Computed values

- Pd2PtAl (P4/mmm): MACE-MPA-0 (machine-learned potential) elastic Debye temperature θD 314.7 K
- Ti3MoCo2Ge3 (Amm2): SevenNet-0 (machine-learned potential) bulk elastic modulus 158 GPa
- Hf2Co2Zn, slab model of the (010) surface, about 10 Å thick (on the ordered crystal's own axes): rev-vdW-DF2 work function 4.38 eV
- rhombohedral Sc2Ge2Te5 (R3m): LDA density of states within about 0.4 eV of the Fermi energy 0.218 states/eV per atom
- cubic MnGa12 (Im-3): r2SCAN lattice parameter along the a axis 7.617 Å, ρ 6.701 g/cm³, average nearest-neighbour interatomic distance 2.764 Å, Ga–neighbour distance averaged over the 11 closest atoms 2.844 Å
- triclinic SrCuBiSe3 (P-1), neutral selenium-site vacancy (5-fold site), 36-atom cell: r2SCAN theoretical width of the largest electronic gap close to EF 0.846 eV, theoretical occupied-unoccupied gap 0.846 eV
- orthorhombic Ba7Al4Ge9 (Fmm2), neutral germanium-site vacancy (site 2 of 5), 40-atom cell: r2SCAN mean outward relaxation of the nearest neighbours around the defect -0.099 Å, largest atomic shift in the host crystal 0.249 Å
- monoclinic LiCu2TaSe2S2 (P2): PBEsol bulk elastic modulus 25 GPa
- tetragonal Sc2HfPd9 (P4/mmm), neutral palladium-site vacancy (site 3 of 4), 24-atom cell, from the pure elements: PBEsol formation enthalpy 2.09 eV
- MgNbPt2 (P4/mmm): HSE06 theoretical E_gap 0.00 eV
- orthorhombic ZrTa3Ga2 (Fmm2), hafnium incorporated on the tantalum sublattice (next to 4 Ga, 8 Ta and 3 Zr), 1 in 18: HSE06 substitution energy -0.43 eV
- tetragonal Mn2IrCo2CuAl2 (P-4m2): PBEsol magnetic moment per atom 1.00 μ_B/atom
- tetragonal MnFe4Ni15 (P4/mmm), copper incorporated on the iron sublattice (site 2 of 2), 12.5% Cu: r2SCAN density of states within about 0.4 eV of the Fermi energy 0.561 states/eV per atom, spin polarisation of the electronic states near the Fermi level -52.00 %, total spin moment per cell 49.64 μB, highest spin moment of any atom 3.654 μB
- CaF2 (Pnma), Mg substituting for Ca, 1 in 8: HSE06 theoretical width of the largest electronic gap close to EF 9.380 eV, theoretical occupied-unoccupied gap 9.380 eV [observed: undoped CaF2 (Fm-3m): band gap = 12.5 eV]
- orthorhombic Zn2AgF5 (Cmcm): r2SCAN (remark: doubtful) harmonic mean of the directional hole effective masses 4.177 m_e
- rhombohedral Ca4Ni (R-3m), cobalt incorporated on the nickel sublattice, 1 in 7: r2SCAN density of states within about 0.4 eV of the Fermi energy 0.704 states/eV per atom